Simulation summary

r2SCAN gives a neutral C vacancy (next to 4 Hf and 2 Ta) in HfTaC2 (P4/mmm) (32-atom cell, from the pure elements) an E_form of 1.66 eV.

PBE gives a neutral Ge vacancy (site 2 of 4) in SnSi3Ge4 (R3m) (32-atom cell, from the pure elements) (remark: doubtful: it includes the strain energy of another functional's geometry) an E_form of 2.57 eV.

PBE predicts that a neutral native ruthenium interstitial in hcp Ru (relative to the pure elements, supercell of 36 atoms) (remark: doubtful: it includes the strain energy of another functional's geometry) has an E_form of 12.20 eV.

PBE predicts that a neutral Mg-on-Zn antisite in Mg2ZnO3 (P-3m1) (24-atom cell, from the pure elements) has an E_form of -2.84 eV.

LDA predicts that the neutral indium vacancy in InSb (P3m1) (36-site supercell, μ_Sb at the Sb-rich limit) (remark: doubtful: it includes the strain energy of another functional's geometry) has an E_form of 2.92 eV.

MACE-MPA-0 (machine-learned potential) predicts that the neutral tantalum vacancy (7-fold site) in Ta3B4 (Immm) (35-site supercell, μ_B at the B-rich limit) has an E_form of 1.77 eV.

PBEsol gives the neutral antimony vacancy (site 1 of 5) in ordered In0.2Ga0.8Sb (Cm) (relative to the pure elements, supercell of 30 atoms) (remark: doubtful) an E_form of 2.61 eV.

PBEsol predicts that the neutral hafnium vacancy in Co7Hf4Ge6 (Im-3m) (relative to the pure elements, supercell of 34 atoms) has an E_form of 3.31 eV.

LDA predicts that the neutral zinc vacancy (site 1 of 3) in ordered Mg0.5Zn0.5O (P3m1) (relative to the pure elements, supercell of 36 atoms) (remark: doubtful: it includes the strain energy of another functional's geometry) has an E_form of 5.98 eV.

rVV10 gives the neutral selenium vacancy (site 3 of 3) in ordered GaTe0.25Se0.75 (P3m1) (relative to the pure elements, supercell of 32 atoms) an E_form of 2.71 eV.

PBE gives a neutral native lead interstitial in PbBaSSe (R3m) (relative to the pure elements, supercell of 28 atoms) an E_form of 2.28 eV.

PET-OMat-S (machine-learned potential) gives the neutral nitrogen vacancy (next to 4 Ga) in ordered In0.5Ga1.5NAs (Amm2) (relative to the pure elements, supercell of 32 atoms) an E_form of 1.06 eV.

r2SCAN predicts that the neutral nitrogen vacancy in MoN (P63/mmc) (32-site supercell, μ_Mo at the Mo-rich limit) has an E_form of 0.57 eV.

r2SCAN gives a neutral native antimony interstitial in In6As5Sb (Pm) (relative to the pure elements, supercell of 24 atoms) (remark: doubtful) an E_form of 3.26 eV.

PBEsol predicts that a neutral Li interstitial in CuAu-ordered InGaSb2 (P-4m2) (32-atom cell, from the pure elements) has an E_form of -0.56 eV.

SevenNet-0 (machine-learned potential) predicts that neutral antisite gallium on the indium sublattice (site 2 of 2) in AlGaInSb3 (P1) (relative to the pure elements, supercell of 24 atoms) has an E_form of -0.08 eV.